At the r²SCAN level, Be<sub>36</sub>(CAsN)(CN<sub>2</sub>)<sub>35</sub> in Fmm2 shows a mass density of 2.19 g/cm^3, an energy relative to competing phases of 85 meV/atom and an E<sub>coh</sub> of 5.73 eV per atom.

According to optB86b-vdW, TiTaSe4 in P2/m has a mass density of 6.93 g/cm^3, an energy relative to competing phases of 1 meV/atom and a DOS(E<sub>F</sub>) of 0.42 per eV per atom.